According to r2SCAN+rVV10, FeNiCs2O4 [Cm] has a magnetic moment of 0.2 Bohr magnetons per atom.
At the DFT-r2SCAN level, NaCuAlF6 [P4mm] shows a magnetic moment of 0.0 Bohr magnetons per atom.
At the DFT-r2SCAN level, Fe6ScLuB4 [P6/mmm] shows a magnetic moment of 0.0 Bohr magnetons per atom.
At the DFT-r2SCAN level, ZnLi2H4 [Fd-3m] shows a magnetic moment of 0.0 Bohr magnetons per atom.
At the DFT-r2SCAN level, BaMn(CO3)2 [R-3m] shows a magnetic moment of 0.0 Bohr magnetons per atom.
At the r2SCAN+U level, LiMoO2 [R-3m] shows a magnetic moment of 0.0 Bohr magnetons per atom.
At the DFT-PBE level, TcLiO4 [Cmcm] shows a magnetic moment of 0.0 Bohr magnetons per atom.
At the r2SCAN+rVV10 level, CaLiBN2 [P4/nmm] shows a magnetic moment of 0.0 Bohr magnetons per atom.
According to vdW-DF-cx, La2TeI2 [P-3m1] has a magnetic moment of 0.0 Bohr magnetons per atom.
At the HSEsol level, AgNaSe [P4/nmm] shows a magnetic moment of 0.0 Bohr magnetons per atom.
At the DFT-r2SCAN level, Li2LaPt2As2 [R-3m] shows a magnetic moment of 0.0 Bohr magnetons per atom.
At the DFT-PBE level, CoNa3O3 [P-1] shows a magnetic moment of 0.0 Bohr magnetons per atom.
According to DFT-r2SCAN, CsCl-type BeNi has a magnetic moment of 0.0 Bohr magnetons per atom.
At the DFT-r2SCAN level, TiNa2O3 [I4122] shows a magnetic moment of 0.0 Bohr magnetons per atom.
At the DFT-r2SCAN level, Pb3Mg5Cs2 [I4/mmm] shows a magnetic moment of 0.0 Bohr magnetons per atom.
According to r2SCAN+U+rVV10, CrMn2BrCl5 [Pmn21] has a magnetic moment of 0.0 Bohr magnetons per atom.
At the r2SCAN+rVV10 level, TcAuF7 [P-1] shows a magnetic moment of 0.0 Bohr magnetons per atom.
According to DFT-PBE, GdAlSi [I41md] has a magnetic moment of 0.0 Bohr magnetons per atom.
At the DFT-r2SCAN level, K2BC3N3 [Fdd2] shows a magnetic moment of 0.0 Bohr magnetons per atom.
At the r2SCAN+U level, V2Fe3O8 [P-1] (remark: the magnetic order is undecided) shows a magnetic moment of 0.2 Bohr magnetons per atom.
According to DFT-r2SCAN, IrB [P-6m2] has a magnetic moment of 0.0 Bohr magnetons per atom.
At the r2SCAN+rVV10 level, Nd2SrSe4 [I-42d] (remark: 4f moments left out) shows a magnetic moment of 0.0 Bohr magnetons per atom.
At the DFT-PBE level, BeCN2 [P41212] shows a magnetic moment of 0.0 Bohr magnetons per atom.
At the r2SCANh level, CuBS2 [R-3m] shows a magnetic moment of 0.0 Bohr magnetons per atom.
According to rev-vdW-DF2, Be4BaAs2Se2 [Amm2] has a magnetic moment of 0.0 Bohr magnetons per atom.
At the DFT-PBE level, TaHfGd2N4 [P2/m] shows a magnetic moment of 1.7 Bohr magnetons per atom.
According to DFT-r2SCAN, Co3PtO6 [R3] has a magnetic moment of 0.7 Bohr magnetons per atom.
According to DFT-HSE06, PbAgF6 [P-1] has a magnetic moment of 0.0 Bohr magnetons per atom.
According to DFT-r2SCAN, Ti4ZrHf [P3m1] (remark: the magnetic order is undecided) has a magnetic moment of 0.1 Bohr magnetons per atom.
At the DFT-HSE06 level, Lu3LiO5 [P-3] shows a magnetic moment of 0.0 Bohr magnetons per atom.
At the DFT (LDA) level, AlCo2Si2 [P-3m1] shows a magnetic moment of 0.0 Bohr magnetons per atom.
According to DFT-r2SCAN, VMgKO4 [P63] has a magnetic moment of 0.0 Bohr magnetons per atom.